DFT results

r²SCAN+rVV10 gives orthorhombic Ga2S3 (digallium trisulfide) (Cmc21) a hole mass in the lightest direction of 0.56 mₑ, a hole mass in the heaviest direction of 23.05 mₑ, a distance from the holes' edge to the other spin's of 0.00 eV and a holes' distance to the next band at their edge of 0.12 eV.
r²SCAN+U+rVV10 predicts that La2NiHfO6 (P21/c) has a hole mass in the lightest direction of 8.05 mₑ, a hole mass in the heaviest direction of 17.53 mₑ, a distance from the holes' edge to the other spin's of 0.00 eV and a holes' distance to the next band at their edge of 0.00 eV.
r²SCAN+rVV10 gives hexagonal AgLa3SiSe7 (P63) a hole mass in the lightest direction of 1.19 mₑ, a hole mass in the heaviest direction of 3.65 mₑ, a distance from the holes' edge to the other spin's of 0.00 eV and a holes' distance to the next band at their edge of 0.19 eV.
r²SCAN+U predicts that monoclinic FeNi23Zn6O30 (Cm) (remark: or more) has a hole mass in the lightest direction of 50.00 mₑ and a hole mass in the heaviest direction of 50 mₑ.